Simulation summary

Calculations on a sheet of Ge2CO2 [I-4m2] (4 layers) with PBE+D3(BJ) yield an electron affinity of 6.09 eV. Calculations on ordered In$_{0.5}$Ga$_{0.5}$(110) surface [Pm-3m] (film thickness 7.5 Å) with DFT-LDA yield a mean density of states in a window of roughly ±0.2 eV centred on E$_{F}$ of 0.466 states/eV per atom. With DFT-LDA, we obtain for antiperovskite Sc$_{3}$InC (remark: doubtful: the average over energy may be far from the value at the Fermi level itself, and can even change the other way) a mean density of states in a window of roughly ±0.4 eV centred on E$_{F}$ of 0.338 states/eV per atom. With GGA-PBE, we obtain for β-gallium nitride(110) surface (film thickness 11.3 Å) a mean nearest-neighbour (NN) spacing of 1.933 Å, a slab thickness d between the centres of the outermost atoms of 9.716 Å and a shortest interatomic distance of 1.862 Å.